crystal & case & functional & remark & distance from the sheet's mid-plane [Å] & Bader charge of H [e] & magnetic moment in the PAW sphere of H [μB] & shortest distance from the guest H to the sheet's H [Å] & largest displacement of an atom of the sheet [Å] & deformation energy of the sheet [eV] \\
\hline
one H atom on free-standing monolayer h-BN with a four-atom hole (one N and its three neighbours) whose 6 rim atoms each carry one H & at the transition state for passing through & r²SCAN+rVV10 & changing places with one of the sheet's atoms may be far easier & 0.00 & 0.00 & 0.37 & 1.89 & 0.06 & 0.01 \\